DFT results

Q: What does r2SCAN molecular dynamics give for the B primary knock-on atom (PKA) in BN (hexagonal BN structure, atom with 3 N neighbours, 192 atoms at 0 K, lattice from r2SCAN+rVV10, recoil direction [0.37 -1 0.63 0.62] (58° from a bond), passing 0.6 Å from the N atom 4.1 Å along the path, one run with a 39.1 eV recoil)?
A: The recoil atom displacement after 2.13 fs is 0.55 Å, the recoil atom displacement after 2.99 fs is 0.77 Å, the recoil atom displacement after 4.8 fs is 1.19 Å, the recoil atom displacement after 6.71 fs is 1.62 Å, the recoil atom displacement after 10.36 fs is 2.37 Å and the recoil atom displacement after 14.99 fs is 3.20 Å.